Formula  Space group  Functional  Calculated band-gap energy [eV]
Sc<sub>4</sub>AlGaN<sub>6</sub>  C2/m  r²SCAN  0.99